First-principles data

| Compound | System | Method | Remark | H/D diffusivity ratio, DH/DD, at 100 °C | H/D diffusivity ratio, DH/DD, at 200 °C | H/D diffusivity ratio, DH/DD, at 300 °C | H/D diffusivity ratio, DH/DD, at 400 °C |
|---|---|---|---|---|---|---|---|
| interstitial H in amorphous In2O3 (in cells of 150 atoms) | 150-atom sample no. 1 | r2SCAN + transition-state theory | a learned potential made the glass; not checked against measurements | 1.7 | 1.5 | 1.4 | 1.3 |
| interstitial H in amorphous In-W oxide (In:W = 14:1) | 156-atom sample no. 5 | r2SCAN + transition-state theory | a learned potential made the glass; not checked against measurements | 1.6 | 1.5 | 1.4 | 1.4 |
| interstitial H in a non-crystalline In-Ga-Zn mixed oxide (In:Ga:Zn = 2:1:2 by moles of metal) | independent structural model 2 with 161 atoms | r2SCAN + transition-state theory | a learned potential made the glass; not checked against measurements | 2.4 | 1.9 | 1.7 | 1.6 |